1. Ge1 Pd1 Ti1 (P6̄2m): LDA (remark: doubtful: it includes the strain energy of another functional's geometry) formation energy from the elements -0.75 eV/atom
2. Ba4Mg2PtAuSn4 (Imm2): r²SCAN+SOC mean atomic volume 33.2 A^3/atom
3. Bi3 Sb1 Se6 (R3m): r²SCAN+D3(BJ) wavenumber of the lowest-lying optical phonon at the Brillouin zone centre (negative if imaginary) 16.27 cm^-1
4. Al1 Nb1 Rh2 (P4/mmm): PET-OMAD-S (machine-learned potential) formation energy from the elements -0.77 eV/atom